DFT results

Compound; Functional; Result
orthorhombic LaScO3 (100) grown on cubic SiGe (110); r2SCAN+rVV10 with HSE06 band edges; "valence-band edge of LaScO3 above that of SiGe -3.87 eV; conduction-band edge of LaScO3 above that of SiGe 0.963 eV"
B1 MgO (100)/hexagonal CuAlO2 (10-10) stack; r2SCAN+rVV10; "work of separation 0.745 J m⁻²; minimum interfacial distance 2.19 Å; interfacial dipole energy -0.198 eV"
W2C (111) (ζ-Fe2N type)/Os (0001) interface; r2SCAN+rVV10; "work of separation 4.29 J m⁻²; adhesion work (no more than twice the surface energy of the metal) 4.29 J m⁻²; Young contact angle θ_Y 79.8 °; interlayer distance at the interface 1.82 Å"
cubic LuS (100)/B1 MgO (100) stack; r2SCAN+rVV10; "minimum interfacial distance 2.32 Å; interfacial dipole energy 0.901 eV"